DFT results

DFT-r2SCAN run on Sr2Si3GeO10 (P-1, #2), on the lattice of Ca2Si3GeO10 finished: theoretical bandgap = 5.21 eV
DFT-HSE06 run on BaRhIrAl2 (I-4m2, #119) finished: theoretical bandgap = 0.00 eV
DFT (LDA) run on Na2ScO6Cl (R-3, #148) finished: theoretical bandgap = 0.95 eV
optPBE-vdW run on Be2ZnCdS4 (Pm), on the lattice of Be2ZnCdSe4 finished: theoretical bandgap = 1.83 eV
DFT-HSE06 run on Cd2Zn3O5 (Cm, #8), +2.4% uniaxial strain along [100] finished: theoretical bandgap = 1.60 eV [experiment: Cd0.4Zn0.6O (alloy, wurtzite, P63mc): optical gap = 2.95 eV (direct, electrodeposited polycrystalline film, optical transmission)]
HISS run on Ca2RhNiZn (Imm2, #44), at 3 GPa finished: theoretical bandgap = 0.00 eV
HSE06+D3 run on 1T-SnSe2 (P-3m1, #164) finished: theoretical bandgap = 1.45 eV [experiment: band gap = 1.02 eV]
r2SCAN+rVV10 run on Ni3InSn2 (Cmmm) finished: theoretical bandgap = 0.00 eV
DFT-PBEsol run on V4SiS8 (F-43m), on the lattice of V4SiSe8 finished: theoretical bandgap = 0.00 eV
HSE06+D3(BJ) run on CuH2N (P-421m) (remark: doubtful: it relaxed to a cell whose proportions differ from the given one's by over 8%) finished: theoretical bandgap = 1.64 eV
evGW0@r2SCAN run on LiHgSeI (R3m, #160) finished: theoretical bandgap = 0.96 eV
HSE06+D3(BJ) run on Al2Se3 (P3m1, #156) finished: theoretical bandgap = 2.18 eV [experiment: Al2Se3 (α): band gap = 3.1 eV]
DFT-HSE06 run on AgPS3 (Immm, #71) finished: theoretical bandgap = 1.97 eV
DFT-HSE06 run on TaRu2Cu (I-4m2) finished: theoretical bandgap = 0.00 eV
r2SCAN+D4 run on SrAg2Se2 (P-3m1, #164) finished: theoretical bandgap = 1.02 eV
DFT-HSE06 run on Li2SiS3 (Cmc21, #36) finished: theoretical bandgap = 4.14 eV
DFT-r2SCAN run on orthorhombic CsPbBr3 (Pnma), +1.6% uniaxial strain along [010] finished: theoretical bandgap = 3.20 eV
DFT-HSE06 run on YSc3Ag4 (P4/mmm, #123) finished: theoretical bandgap = 0.00 eV
DFT-HSE06 run on MgTiO3 (C2/m, #12), on the lattice of MgSiO3 finished: theoretical bandgap = 5.42 eV [experiment: unstrained MgTiO3 (R-3): band gap = 3.7 eV (298 K)]
r2SCAN+rVV10 run on VNi5 (C2/m, #12), +1.5% uniaxial strain along [001], other dimensions held finished: theoretical bandgap = 0.00 eV
HISS run on BaMgAg2Au (Imm2, #44) finished: theoretical bandgap = 0.00 eV
DFT-HSE06 run on Ta2Nb2AsP3 (Cm, #8) finished: theoretical bandgap = 0.00 eV
DFT (LDA) run on wakefieldite (YVO4) finished: theoretical bandgap = 2.95 eV [experiment: band gap = 3.7 eV (phosphor host, Eu activated)]
r2SCAN+D3(BJ) run on Ca4AsSbO (I4mm, #107), -0.8% biaxial strain in the (100) plane finished: theoretical bandgap = 1.40 eV